Computed values

* amorphous InGaZnO4 (cooled at 270 K/ps), O atom (bonded to 3 In and 1 Ga; 2.75 Å from the defect) at an O vacancy (charge 0; the missing O was bonded to 2 In and 2 Zn; nearest metals Zn at 1.7 Å, In at 1.9 Å, In at 2.1 Å, Zn at 2.6 Å and Zn at 3.2 Å): r2SCAN meta-GGA (remark: such values missed their lab check; a learned potential made the glass) ¹⁷O NMR quadrupolar coupling parameter C_Q -2.91 MHz, asymmetry parameter of the nuclear quadrupole interaction 0.04
* polar orthorhombic ZrO$_2$, point defect Na$_{\mathrm{Zr}}$: DD-RSH-CAM (remark: this charge state isn't settled) nearest-neighbour Na–O distance, charge state +1 2.17 Å, off-center displacement of Na (charge state +1) 0.36 Å, nearest-neighbour Na–O distance, charge state 0 2.08 Å, off-center displacement of Na (charge state 0) 0.31 Å, nearest-neighbour Na–O distance, charge state -1 2.07 Å, off-center displacement of Na (charge state -1) 0.24 Å